Computed values

r²SCAN+D4 predicts that triclinic Na₂LiInBr₂Cl₄ (space group P1, no. 1) has an average high-frequency dielectric constant of 2.728 and a direction-averaged n(0) of 1.651.
r2SCAN meta-GGA gives monoclinic Sc₂CuAgSe₄ (space group Cm, no. 8) (pressurized to 1.5 GPa) (remark: doubtful) an average high-frequency dielectric constant of 9.533 and a direction-averaged n(0) of 3.088.
r2SCAN meta-GGA predicts that SnSi2O6 (space group Ima2) has an average high-frequency dielectric constant of 2.575 and a direction-averaged n(0) of 1.605.
r2SCAN meta-GGA predicts that orthorhombic Cs₂SnBrCl₃I₂ (space group Fmm2, no. 42) has an average high-frequency dielectric constant of 3.239 and a direction-averaged n(0) of 1.800.
r²SCAN+D4 predicts that trigonal RbSrTlCl₆ (space group P312, no. 149) has an average high-frequency dielectric constant of 2.648, a direction-averaged n(0) of 1.627 and a birefringence Δn (ne − no) of -0.068.
DFT (PBEsol) predicts that orthorhombic CuGeNO (space group Pmc2₁, no. 26) (remark: doubtful) has an average high-frequency dielectric constant of 5.698 and a direction-averaged n(0) of 2.387.
DFT (PBEsol) predicts that tetragonal ordered KMg₀.₅Cd₀.₅As (space group P-4m2, no. 115) (remark: doubtful) has an average high-frequency dielectric constant of 9.980, an average lattice thermal conductivity at room temperature of 2.244 W/m·K, a lattice thermal conductivity perpendicular to the c axis at room temperature of 2.870 W/m·K, a κL along the c axis at room temperature of 0.993 W/m·K, a lattice thermal conductivity (κxx + κyy + κzz)/3 at room temperature with one isotope per element of 2.265 W/m·K and a direction-averaged n(0) of 3.159.
GAM predicts that rhombohedral ZnSb₂S (space group R3m, no. 160) (remark: doubtful) has an average high-frequency dielectric constant of 10.21 and a direction-averaged n(0) of 3.195.
r2SCAN meta-GGA predicts that ZnCdSi2Ge2O10 (space group C2) has an average high-frequency dielectric constant of 3.494 and a direction-averaged n(0) of 1.869.
AM05 predicts that orthorhombic AlNbO₄ (space group Cmmm, no. 65) has an average high-frequency dielectric constant of 5.163 and a direction-averaged n(0) of 2.272.
r²SCAN+D4 predicts that Cd3ZnTe4 (space group R3m) (remark: doubtful) has an average high-frequency dielectric constant of 7.664 and a direction-averaged n(0) of 2.768.
r²SCAN+D3(BJ) gives monoclinic Na₂HOCl (space group P2₁/m, no. 11) an average high-frequency dielectric constant of 2.374 and a direction-averaged n(0) of 1.541.
BLYP gives monoclinic BaSrCdB₂O₆ (space group Cm, no. 8) an average high-frequency dielectric constant of 3.404 and a direction-averaged n(0) of 1.845.
DFT (PBEsol) gives monoclinic BeCdHgTe₃ (space group Cm, no. 8) (remark: doubtful) an average high-frequency dielectric constant of 10.29, an average lattice thermal conductivity at room temperature of 2.341 W/m·K, a lattice thermal conductivity (κxx + κyy + κzz)/3 at room temperature with one isotope per element of 2.361 W/m·K and a direction-averaged n(0) of 3.207.
r²SCAN+D3(BJ)-ATM gives monoclinic BeMg₃S₄ (space group Cm, no. 8) an average high-frequency dielectric constant of 4.048 and a direction-averaged n(0) of 2.012.
EV93 gives rhombohedral Ca₂AuN (space group R-3m, no. 166) (remark: doubtful) an average high-frequency dielectric constant of 11.21 and a direction-averaged n(0) of 3.348.
DFT (PBEsol) predicts that monoclinic NaLaSeS (space group C2/m, no. 12) has an average high-frequency dielectric constant of 5.750 and a direction-averaged n(0) of 2.398.
DFT (PBEsol) predicts that orthorhombic ordered Mg₀.₇₅Cd₀.₂₅Se (space group Cmmm, no. 65) (remark: doubtful) has an average high-frequency dielectric constant of 7.748, an average lattice thermal conductivity at room temperature of 3.160 W/m·K, a lattice thermal conductivity (κxx + κyy + κzz)/3 at room temperature with one isotope per element of 3.190 W/m·K and a direction-averaged n(0) of 2.784.
AK13 predicts that CsLiGeF6 (space group P312) has an average high-frequency dielectric constant of 1.823, a direction-averaged n(0) of 1.350 and a birefringence Δn (ne − no) of 0.011.
GAM gives monoclinic LiPbBr₃ (space group P2₁/m, no. 11) (remark: doubtful) an average high-frequency dielectric constant of 3.844 and a direction-averaged n(0) of 1.960.
r2SCAN meta-GGA predicts that Ba3Be3As2PH3 (space group R3) has an average high-frequency dielectric constant of 8.204 and a direction-averaged n(0) of 2.864.
DFT (PBEsol) gives trigonal SrBeAsH (space group P3m1, no. 156) an average high-frequency dielectric constant of 9.030 and a direction-averaged n(0) of 3.005.
DFT (PBEsol) gives Mg2HgZn2S5 (space group R3m) (remark: doubtful) an average high-frequency dielectric constant of 5.829, an average lattice thermal conductivity at room temperature of 3.526 W/m·K, a lattice thermal conductivity perpendicular to the c axis at room temperature of 4.934 W/m·K, a κL along the c axis at room temperature of 0.710 W/m·K, a lattice thermal conductivity (κxx + κyy + κzz)/3 at room temperature with one isotope per element of 3.623 W/m·K and a direction-averaged n(0) of 2.414.
DFT (PBEsol) predicts that CuAgHgI4 (space group I-4) (remark: doubtful) has an average high-frequency dielectric constant of 6.836 and a direction-averaged n(0) of 2.615.
r2SCAN meta-GGA predicts that MgZnSeS (space group Cc) has an average high-frequency dielectric constant of 4.854 and a direction-averaged n(0) of 2.203.
r2SCAN meta-GGA gives Sr2GeSe4 (space group P21/m) an average high-frequency dielectric constant of 5.374 and a direction-averaged n(0) of 2.318.
r2SCAN meta-GGA predicts that hexagonal YAgO₂ (space group P6₃/mmc, no. 194) (pressurized to 8 GPa) has an average high-frequency dielectric constant of 4.741, a direction-averaged n(0) of 2.177 and a birefringence Δn (ne − no) of -0.086.
r2SCAN meta-GGA predicts that orthorhombic Au₂ZnSiS₄ (space group Pmn2₁, no. 31) has an average high-frequency dielectric constant of 6.789 and a direction-averaged n(0) of 2.606.
DFT (PBEsol) gives CdS (space group R3m) (remark: doubtful) an average high-frequency dielectric constant of 6.343 and a direction-averaged n(0) of 2.518. Experiment gives CdS (greenockite, P63mc) a refractive index of 2.506 (at 589 nm). Experiment gives CdS (hexagonal, P63mc) an electronic permittivity of 5.3 (298 K).
EV93 predicts that rhombohedral SbAsN₆ (space group R3, no. 146) (+1% uniaxial deformation along [11-20]) (remark: doubtful) has an average high-frequency dielectric constant of 9.167 and a direction-averaged n(0) of 3.028.
DFT (PBEsol) gives orthorhombic ordered YNaSTe₀.₅Se₀.₅ (space group Amm2, no. 38) (remark: doubtful) an average high-frequency dielectric constant of 7.210 and a direction-averaged n(0) of 2.685.
DFT (PBEsol) gives monoclinic Ba₄Tl₃InBi₄ (space group Cm, no. 8) (in the Ba₄Tl₃InSb₄ lattice) (remark: doubtful) an average high-frequency dielectric constant of 17.11 and a direction-averaged n(0) of 4.137.